At the PET-MAD-S 1.6+D3(BJ) (machine-learned potential) level, Ca4TeSeF4 [Cmmm] shows an arithmetic mean of the Voigt and Reuss shear moduli of 34.71 GPa, an E_VRH of 87.69 GPa, a highest Gamma-point phonon wavenumber of the calculated cell of 384.0 cm⁻¹, a mixing enthalpy with respect to I4/mmm Ca2TeF2 and I4/mmm Ca2SeF2 of 7.244 meV/atom, a VRH Poisson's ratio of 0.263 and a longitudinal wave speed cL in a polycrystal of 5.192 km s⁻¹.
According to SevenNet-0 (machine-learned potential), N1 Ta1 Ti3 [Pm-3m] has a softest optical mode frequency at q = 0 (negative if unstable) of 104.9 cm⁻¹.
At the HSE06 level, C1 N3 V2 W2 [Cmmm] shows a DOS within ~0.2 eV of EF of 0.500 states/eV per atom.
At the r2SCAN level, BaSr3Mg2Sb3As [Cm] shows a hole conductivity effective mass (directional harmonic mean) of 0.516 mₑ, a highest Gamma-point phonon wavenumber of the calculated cell of 245.6 cm⁻¹ and a mixing enthalpy with respect to Cm BaSr3Mg2Sb4 and Cm BaSr3Mg2As4 of 5.876 meV/atom.
At the PBEsol level, Ba2 Ca1 O6 Se1 [Fm-3m] shows a ΔEf of -2.28 eV atom⁻¹.
According to HSE06+D3, O2 S1 [P1] (at 1 GPa) has a softest optical mode frequency at q = 0 (negative if unstable) of 56.48 cm⁻¹.
At the PBEsol level, 2H delafossite AgAlO2 (+1% uniaxial strain along [0001]) shows a static relative permittivity of 10.7.
According to PET-MAD-S 1.6 (machine-learned potential), ordered MgAs0.5P3.5 [P1] (+1% biaxial strain in the (001) plane) has an elastic strain energy of 1.357 meV/atom and a mean in-plane stress (negative in compression) of 1.067 GPa.
According to LDA, Ag1 F4 Mg1 [P21/c] has a volume per atom of 11.3 A^3/atom.
At the r2SCAN level, Sc2Ag4Cu2B [I4/mmm] (on the lattice of Sc2Rh4Cu2B) shows a DOS within ~0.2 eV of EF of 0.628 states/eV per atom.
According to DD-RSH-CAM, As1 Cl1 Te1 [P63mc] (-2.4% uniaxial strain along [1-100]) has a theoretical smallest direct gap of 1.915 eV.
According to r²SCAN-L, Al3 Ru2 Zn1 [Cmmm] (on the lattice of Ru2AuAl3) has a DOS within ~0.2 eV of EF of 0.375 states/eV per atom.